DFT results

Calculations on the H interstitial in orthorhombic TlLaGeSe$_{4}$ in Pbca, no. 61 with HSE06 yield a transition level above valence band (+1/-1) of 1.37 eV and a transition level below conduction band (+1/-1) of 0.62 eV. With r²SCAN+rVV10 with HSE06 band edges, we obtain for a Se-on-Si antisite defect in monoclinic SiSe$_{2}$ in P2$_{1}$/c, no. 14 (on the 4e position, fractional coordinates 0.34, 0.15, 0.72) a transition level above valence band (-1/-2) of 2.52 eV and a transition level below conduction band (-1/-2) of 0.57 eV. Calculations on N on O's site in Zn2TiO4 in P4322 (site 8d at 0.02 0.26 0.25) with r²SCAN with HSE06 band edges yield a transition level above valence band (+3/+1) of 0.78 eV, a transition level below conduction band (+3/+1) of 3.38 eV, a transition level above valence band (+1/0) of 1.35 eV, a transition level below conduction band (+1/0) of 2.81 eV, a transition level above valence band (0/-1) of 1.59 eV and a transition level below conduction band (0/-1) of 2.57 eV. With DD-RSH-CAM, we obtain for a vacant S site in monoclinic Rb$_{6}$InP$_{3}$S$_{14}$ in C2/c, no. 15 (at (0.04, 0.48, 0.13), Wyckoff 8f) (remark: further charges may be stable; From another starting structure this defect rearranged the whole cell, so a lower form exists, its energies are upper limits, and its levels may be wrong) a transition level above valence band (0/-2) of 3.40 eV and a transition level below conduction band (0/-2) of 0.80 eV.